Computed values

## aminated monoclinic HfO2(001), with 3.8 bridging NH2 and 3.8 bridging OH per nm², C atom (in C5H7O2; bonded to O and 2 C; one of 2 alike) of reacted acetylacetone (enol) (split into C5H7O2 (on Hf) and H (on N)), coverage 0.95 per nm²
HSE06 ΔSCF on r2SCAN+rVV10 geometries results
remark: its lab check passed, but had no case like this; the surface is metastable, as it has a lower form; other products may be lower; less sure, as electrons probably drifted into a level that the hole pulls down
carbon 1s ionisation energy referred to the adsorbate-free surface's vacuum level after calibration against a single measured line: 292.12 eV

## Si-O hydrolysis step in acidic wet etching of SiO2 (modeled by the Si(OH)3-OSi(OH)F2 cluster) with aqueous H3O⁺, microsolvated by 3 extra waters, 1 mol/L etchant, associative route
ωB97M-V/SMD//B3LYP-D4 results
remark: this method missed its lab check; probably too high, as the hydronium must stay beside the bond
gas-phase electronic contribution to the activation free energy at 25 °C: 6.6 kJ/mol
implicit solvation contribution to the free energy barrier at 25 °C: 11.7 kJ/mol
ΔZPE term of the free-energy barrier ΔG‡ at 25 °C: 9.6 kJ/mol
thermal enthalpy contribution to the Gibbs free energy of activation at 25 °C: -2.8 kJ/mol
entropy term (-TΔS) of the free energy barrier at 25 °C: 60.7 kJ/mol

## an interstitial O2 molecule in amorphous In-Ga oxide (In:Ga = 3:1), charge 0, as a triplet O2 molecule, with O bonded to In at 2.57 Å, and O bonded to In at 2.47 Å
r2SCAN results
remark: a learned potential made the glass
bond length d(O-O): 1.219 Å
highest defect-mode frequency in the harmonic, fixed-host approximation: 1453 1/cm
⟨q_Bader⟩ of those O atoms: -0.10 e

## amorphous InGaZnO4, Ga atom (bonded to 4 O at 1.82 to 1.88 Å) (the lower in coupling of 2 such), pristine structure from quench run 1
LAK on r2SCAN geometries results
remark: such values missed their lab check; a learned potential made the glass
nuclear quadrupole coupling constant C_Q of ⁷¹Ga: 10.0 MHz